Simulation summary

monoclinic ordered Hf0.5Ti0.5O2 (Cm, #8) by B3LYP => computed largest energy gap near the Fermi level 4.951 eV, computed electronic gap between occupied and empty levels 4.951 eV [measured: Hf0.5Ti0.5O2 (orthorhombic, Pbcn): optical gap = 3.42 eV (nanostructure, nanocrystalline sputtered film, allowed indirect transition, optical transmission)]
V2MoO8, Sn(V) center (site 2 of 2) in a sheet, on 1 of 6 sublattice sites by PBE => computed largest energy gap near the Fermi level 0.924 eV, computed electronic gap between occupied and empty levels 0.582 eV
monoclinic HfPt2SeS4Te (Cm, #8) by r2SCAN+D3(BJ) => calculated density 7.624 g/cc, mean nearest-neighbor separation 2.449 angstrom, a 18.36 angstrom, lattice parameter b 3.629 angstrom, c 5.914 angstrom, conventional unit-cell parameter β 92.80 °
tetragonal Hf2ZrCN2 (I4/mmm, #139), V(Zr)⁰ center, calculated in a cell of 30 atoms by PBE => mean radial shift ⟨Δr⟩ of the defect's first neighbours (negative if inward) 0.061 angstrom, largest displacement magnitude among host-lattice atoms 0.093 angstrom
(1 1 0)-oriented cubic hafnium(IV) silicate surface (F-43m, #216), 8.7 Å thick layer by HSE06@PBE => conduction band minimum below the vacuum level 4.71 eV
aluminium nitride, N(i)⁰ center, -0.5% biaxial strain in the (0001) plane, 36-atom supercell by PBEsol => largest displacement magnitude among host-lattice atoms 0.657 angstrom
cobalt blue (CoAl2O4), Mn(Co) center, on 1 of 4 sublattice sites by vdW-DF => net magnetic moment of the simulation cell (spin only) 2 μ_B, maximum spin magnetic moment on a single atom 4.464 μ_B
zinc monoxide, (100) film, about 11 Å thick, with cadmium in place of the outermost zinc by rev-vdW-DF2 => computed smallest direct gap 0.685 eV
monoclinic In4Ga3P6As (Cm, #8), C(P) center (site 5 of 6), on 1 of 12 sublattice sites by PBE+D3(BJ) (remark: doubtful: it includes the strain energy of another functional's geometry) => energy of substitution 3.09 eV
rhombohedral ScVC2 (R-3m, #166) by PBE => electronic DOS in a window of about ±0.2 eV centered on the Fermi energy 0.220 states/eV per atom, ⟨v_F⟩ 4.033 10⁵ m/s
cubic ordered Si0.5Sn0.125Ge0.375 (P-43m, #215) by r²SCAN => calculated density 4.101 g/cc, mean nearest-neighbor separation 2.440 angstrom, a 5.665 angstrom, average distance between Sn and its 4 nearest neighbours 2.539 angstrom, average distance between Ge and its 4 nearest neighbours 2.425 angstrom
Mg2SnSiN4 (Pc) by HSEsol => computed VBM–CBM gap 3.23 eV